harmonic transition-state theory on rev-vdW-DF2 run on the reaction Rh(C2H4)2(Cp)* → Rh(C2H4)(Cp)* + C2H4* on Rh(111) precovered with 5.1 O per nm², 1.57 nm² cell (remark: this method missed its lab check on clean surfaces' barriers; only an estimate, as no saddle converged; may be too fast, as any rise to the separated fragments isn't counted) finished: log10 k_fwd (s⁻¹) at 200 °C = -0.5, log10 k_fwd (s⁻¹) at 300 °C = 2.2, log10 k_fwd (s⁻¹) at 400 °C = 4.1